Simulation summary

crystal & symmetry & system & method & remark & result \\
\hline
TaC & Fm$\bar{3}$m, #225 & brittle cleavage parallel to the (110) crystallographic plane, stepped cut, 4.46 × 6.31 Å cell & RPBE on rescaled r²SCAN geometries & not checked against measurements; may be of another magnetic state; may depend on the slab's thickness & relaxed work of separation (both faces together, for the lowest structure found in r2SCAN) 4.26 J/m² \\
La$_3$PbC & Pm$\bar{3}$m, #221 & relaxed using the r2SCAN functional & r2SCAN meta-GGA & - & product ρλ of resistivity and mean free path (constant mean free path) 24.9 ×10⁻¹⁶ Ω m² \\
hydroxylated alpha-phase Al$_2$O$_3$ (0001) with 15.3 × 10¹⁴ bridging OH groups per cm² & - & O atom (in C2F3O2; bonded to C; accepting an H bond from O) of the adsorbed product of the step OH* + CF3COOH → O2CCF3* + H2O, coverage 0.73 × 10¹⁴ cm⁻² & r²SCAN on r²SCAN+rVV10 geometries & the product may have lower forms; less sure, as electrons probably drifted into a level that the hole pulls down & Bader charge of O (with the core hole, counting its charge) -0.68 e; adsorbate's gain of Bader electrons with the core hole (which overstates the charge transfer) 0.17 \\
1,2,4-triazole adsorbed on Ru(0001), with a full layer of H in fcc hollows & - & non-dissociative adsorption, θ = 0.99 nm⁻² & r²SCAN+rVV10 & - & shortest bond from adsorbate N to surface Ru 2.36 Å; largest change in C-N bond length on adsorption -0.010 Å; largest change in N-H bond length on adsorption 0.010 Å; largest change in N-N bond length on adsorption -0.003 Å \\
initially bare Si0.5Ge0.5(100), with buckled dimers (p(2×2)), after adsorbing 6.5 HCl per nm² & - & 1.23 nm² surface cell & r²SCAN+rVV10 & a rebuilt layer, which a real surface needn't reach; one random arrangement of the alloy; this method missed its lab check on level shifts & highest occupied level of the slab's upper half (relative to vacuum) -5.74 eV; lowest unoccupied level of the slab's upper half (relative to vacuum) -4.12 eV \\
InGaZnO$_4$ in the amorphous phase & - & In atom (bonded to 6 O; 3.96 Å from the defect) at an O vacancy holding one H (charge -1; as H on metal; the missing O was bonded to 1 In, 1 Ga and 1 Zn; nearest metals Ga at 1.4 Å, In at 1.7 Å, Zn at 2.2 Å, Zn at 3.3 Å and In at 3.5 Å) & r2SCAN meta-GGA & not checked against measurements; a learned potential made the glass; metals trap two of the electrons, and in HSE06 such forms are almost never as stable as charge +1; without the cell's charged background, about 0.2 eV higher per unit of positive charge; with the core hole its sign may differ & initial-state In 1s binding-energy shift (relative to its element's mean in the defect-free film) -0.11 eV; initial-state In 1s binding-energy shift (relative to the same atom without the defect) -0.01 eV \\
Al$_4$Ca & I4/mmm, #139 & off-center substitutional Ca at the Al site, crystallographic Al site with multiplicity 4 and Wyckoff letter e & PBEsol + dilute-defect thermodynamics & not checked against measurements; may depend on the cell's size & effective formation energy at low temperature (stoichiometric crystal) 3.70 eV \\
the aqueous oxidation of the Si-H bond of Si(OSiH3)3-H (a cluster model of silicon's native oxide) by H2O2 with HF & - & 3 further explicit waters, etchant at 1 mol/L, its parts already together, multistep oxidation & PBE0-D3(BJ)/SMD//B3LYP-D4 & this method missed its lab check & Gibbs energy barrier at 25 °C (largest rise from the reactants or any minimum reached first) 103.0 kJ/mol; log10 of the Eyring rate per bond in s⁻¹ (25 °C, 1 mol/L of preassociated etchant) -5.3 \\
the reaction CH3C(CH3)OH* → CH3C(CH3)O* + H* on Cu(111) & - & - & RPBE//rev-vdW-DF2 & not checked against measurements & reaction energy (each species adsorbed separately) -0.88 eV \\
non-crystalline SiO$_2$ with 4.1 surface OH groups per square nanometer & - & reaction O-H* + Hf(MeCp)2Me2 → O-Hf(MeCp)2Me* + CH4 (Hf(MeCp)2Me2 = dimethylbis(methylcyclopentadienyl)hafnium) at a full inhibitor layer of bis(dimethylamino)dimethylsilane (bound by SiMe2(NMe2)2 + H* → SiC4H12N* + C2H7N; 2.1 per nm²), at a gas pressure of 10 Pa, in a 1.45 nm² simulation cell & transition-state theory on r²SCAN+rVV10 & not checked against measurements; one patch of a glass that a learned potential made; the slab has a lower form; with estimated vibrations & Arrhenius activation energy of the reaction from the adsorbed state (250 °C) 1.51 eV; log10 of the prefactor of the reaction from the adsorbed state in s⁻¹ (250 °C) 11.5; log10 of the rate constant of the reaction from the adsorbed state in s⁻¹ (250 °C) -3.1; log10 of the reverse rate constant in s⁻¹ (250 °C) -5.8; log10 of the reaction probability per collision (250 °C) -14.1 \\
otherwise H-terminated GaN(0001) & - & reaction NH2* + H* → NH3(g) (recombinative desorption) at two neighbouring top atoms (In-NH2 and Ga-H), 0.75 ML H coverage, 1.05 nm² surface cell & HSE06-D3(BJ)//r²SCAN+rVV10 & not checked against measurements; the surface rearranged as it relaxed & reaction energy (to the separated products) 2.15 eV; reaction energy (to the adsorbed products, before desorption) 0.25 eV; desorption energy of the gaseous product 1.91 eV \\
gas-phase dissociative electron attachment e⁻ + AcOEt → CH3CHOC(O)CH3⁻ + H & - & parent molecule: ethyl acetate & ωB97M-V//ωB97X-D3(BJ) & not checked against measurements & thermochemical threshold energy at 0 K 3.69 eV \\
(0001)-oriented wurtzite Al$_{0.67}$Sc$_{0.33}$N between short-circuited carbon-terminated TaC(111) electrodes & - & idealized single-domain stack with sharp interfaces, film of 8 cation planes with minority cations ordered in zigzag chains, its in-plane lattice imposed on TaC (NaCl prototype) & PBEsol on r²SCAN+rVV10 geometries & not checked against measurements & out-of-plane electric field in the film (negative if it opposes the polarization) 2.1 MV/cm \\
GaP & - & V$_{\mathrm{P}}$-V$_{\mathrm{Ga}}$ complex, charge +2, spin 1, about Cs symmetry, nucleus: P with 4 Ga at 2.36 to 2.37 Å, 7.63 Å from the atom with the most spin, mean of 2 alike & DD-PBE0 on HSE06 geometries & - & net spin on the atom (in its Voronoi cell) 0.035 electrons \\
P4mm BaTiO$_3$(001) ferroelectric capacitor with SrO-terminated SrRuO$_3$(001) top and bottom electrodes in short circuit & - & 17 cation planes thick, ending in TiO2, at -0.6% biaxial strain, cubic perovskite SrRuO3 strained to fit the film, abrupt single-domain model, at the interface that the polarization points away from & r²SCAN+rVV10 & not checked against measurements & distance from the film's outermost cations to the electrode's first plane 1.97 Å; buckling of the electrode's first plane 0.08 Å; Bader charge of the nearer half of the electrode 1.68 e/nm²; mean Bader charge of the film's outermost O -1.31 e; greatest height of the film's O beyond its outermost cations 0.11 Å \\
Cu at the coincidence-site interface formed by Ru(0001) and wurtzite-type AlN(000$\bar{1}$) with N termination & - & most open Ru site substituted (one solute per 0.76 nm²), 4:3 commensurate cells, misorientation 30°, AlN strains 0.5% and 0.5% & r2SCAN meta-GGA & not checked against measurements; an idealized interface, with no sites tried inside the AlN & segregation energy from a substitutional site in bulk Ru (negative if bound) -0.64 eV \\
TiN(001)–amorphous Al$_2$O$_3$–TiN(001) junction with O added at an areal density of 5.2 nm⁻² & - & O atom (bonded to 1 Ti at 1.79 Å and 2 Al at 1.93 to 1.97 Å; 3.0 Å from the defect's centre; 1.9 Å into the amorphous Al2O3 from the electrode's outer plane) at O on N's site (in the electrode's outer plane) in a stack & LAK ΔSCF on r²SCAN geometries & atoms' shifts narrowly missed their lab check; one small model of the interface; the stack has a lower, rebuilt form; the shift's zero is unsure by a few tenths of an eV & core-level O 1s binding-energy shift (relative to the mean line 3 to 5.5 Å from the metal in the amorphous Al2O3 without the defect) -0.72 eV \\
breaking of the silicon–silicon bond in SiH$_2$(OH)-Si(SiH$_3$)$_2$GeH$_3$ (a molecular model of SiGe) by the OH⁻ ion in water & - & associative pathway, 3 additional explicit waters, etchant concentration 1 mol/L & ωB97M-V/C-PCM//B3LYP-D4 & this method missed its lab check & Gibbs energy barrier at 25 °C (largest rise from the reactants or any minimum reached first) 49.3 kJ/mol; log10 of the Eyring rate per bond in s⁻¹ (25 °C, 1 mol/L of etchant) 4.2 \\
MgCl$_2$ (10$\bar{1}$4) surface & - & reaction MgI* + Cl* → Mg vacancy + MgClI(g) at a top Mg atom (originally bonded to 5 Cl), 1.56 nm² surface cell & ωB97M-V//r²SCAN+rVV10 & not checked against measurements & desorption energy of the etch product 3.24 eV \\
dissociation step *NH$_2$NH → *NH$_2$ + *NH on the (211) facet of Rh & - & - & non-spin-polarized r²SCAN+rVV10//rev-vdW-DF2 in VASP & the same calculation in rev-vdW-DF2 missed its lab check; these minima needn't be the lowest & forward barrier from the local minimum just before the transition state 0.722 eV; reverse barrier from the local minimum just after the transition state 0.539 eV \\
clean W(110) & - & reaction AlMe2(OiPr) → AlC4H10O* + CH3* (AlMe2(OiPr) = isopropoxodimethylaluminium) at a full inhibitor layer of (dimethylamino)trimethylsilane (bound by SiMe3(NMe2) → SiC5H14N* + ½ H2; 2.0 per nm²), at a gas pressure of 10 Pa, in a 1.48 nm² simulation cell & transition-state theory on rev-vdW-DF2//r²SCAN+rVV10 & not checked against measurements; from a constrained structure, not a true saddle; other bonds change too; the top may be a constrained point on the way into the layer; with estimated vibrations & log10 of the net rate per site in s⁻¹, ignoring competing reactions (150 °C) -9.8; log10 of the net rate per site in s⁻¹, ignoring competing reactions (250 °C) -8.2; log10 of the net rate per site in s⁻¹, ignoring competing reactions (350 °C) -7.1 \\
clean TiO$_2$ anatase (101) & - & ordered monolayer of the carboxylic acid C5H10O2 (R-COOH → RCOO* + H*, R = butyl, H* on a surface anion) & rev-vdW-DF2 & not checked against measurements; a small difference, which magnifies errors & reaction energy per added molecule (on going from 2.58 to 3.45 per nm², negative if favourable) -1.5 eV \\
gaseous MoOCl & - & - & ωB97M-V//PBE0-D3(BJ) & - & ground-state spin multiplicity 4 \\
m-ZrO$_2$($\bar{1}$11) hydroxylated with 4.5 bridging OH nm⁻² & - & H2O adsorbed on a full inhibitor layer of acetic acid (bound by AcOH + OH* → C2H3O2* + H2O; 4.5 per nm²), 1.33 nm² supercell & HSE06-D3(BJ)//r²SCAN+rVV10 & r2SCAN+rVV10 missed its lab check on layers' densities and losses & molecular adsorption energy (negative if bound) -1.13 eV \\
interstitial H near the interface of amorphous HfO2 on amorphous In2O3 & - & 6.8 Å into the amorphous In2O3 from interface 2, bonded to 1 O at charge +1, bonded to 2 In at charge -1 & r2SCAN meta-GGA & one site in one model; one charge is only metastable; not converged with the cell's size; the same calculation in HSE06 missed its lab check & transition level above valence band of amorphous In2O3 (+1/0) 5.09 eV \\
Si(111), with one H on each top Si atom & - & etch step (*Si)3Si• + CH3F(g) → (*Si)3SiF + CH3(g) (the dangling bond taking F from CH3F), 1.15 nm² cell & r²SCAN+rVV10 & - & change in the cell's outward dipole (at the transition state, from the surface before the step) 0.38 e Å; Hirshfeld charge of the reacting Si atom (at the transition state) 0.08 e; Hirshfeld charge of the reacting C atom (at the transition state) -0.01 e; Hirshfeld charge of the reacting F atom (at the transition state) -0.12 e; change in the cell's outward dipole (after the step, with any gaseous product gone, from the surface before the step) -0.12 e Å \\
gas-phase reaction WOCl4 + NH3 → WOCl3(NH2) + HCl & - & - & ωB97M(2)//PBE0-D3(BJ) & not checked against measurements; the barrier from the reactants' complex may be much higher & activation enthalpy at 298 K (one step, from separated reactants) 55.4 kJ/mol \\
Si$_2$H$_6$ surface species on the silicon termination of C54-TiSi$_2$(111) with N(CH$_3$)$_2$ preadsorbed at an areal density of 3.7 nm⁻² & - & surface cell area 1.36 nm² & optB88-vdW//rev-vdW-DF2 & the same calculation in rev-vdW-DF2 missed its lab check on clean surfaces; an adsorbed state may be short-lived; it may split as it lands; it binds differently on the clean surface & change in adsorption energy from the clean surface (positive if weaker) 0.07 eV \\
Al in place of one Si atom 0.4 Å below the Si-terminated NbSi2(10-12) surface & - & - & rev-vdW-DF2 & this method missed its lab check on pure metals & substitution energy (Al taken from solid Al, Si returned to solid Si) 0.30 eV; segregation energy (from the like site 4.1 Å deep, negative if this site is favored) -0.05 eV \\
H$_2$O/Ge(111):Cl, with each top-layer Ge bonded to a single Cl & - & non-dissociative adsorption, θ = 0.80 nm⁻² & r²SCAN+rVV10 & - & net Bader charge on the adsorbate -0.01 e; vacuum level shift on adsorption 0.14 eV \\
amorphous porous organosilicate (SiCOH) with a 2:3 molar ratio of methyl groups to silicon (Si$_{27}$C$_{18}$O$_{45}$H$_{54}$ structural model) & - & reaction Si-O + HCl → Si-Cl + H-O of one molecule with one Si-O bond, one site selected for low final-state energy, d(Si–O) = 1.63 Å, ∠Si–O–Si = 151°, attacked Si with 3 O and 1 C neighbors, leaving O with 2 Si & r²SCAN+rVV10 & this method missed its lab check on reaction energies; the glass is a bond-switching model & free energy of reaction (each gas at 1 bar, 25 °C) 0.33 eV; free energy of reaction (each gas at 1 bar, 400 °C) 0.87 eV; free energy of reaction (each gas at 1 bar, 900 °C) 1.56 eV \\
amorphous Si2N2O with 1.7 NH2, 3.4 OH and 3.4 NH per nm² & - & reaction N-H* + SiHCl3 → N-SiHCl2* + HCl, 1.18 nm² cell & optB88-vdW//r²SCAN+rVV10 & r2SCAN+rVV10 missed its lab check on barriers; its edge-sharing tetrahedra may be unusually reactive; one patch of a glass that a learned potential made; the slab has a lower form & transition-state energy (relative to the separated reactants) -0.10 eV \\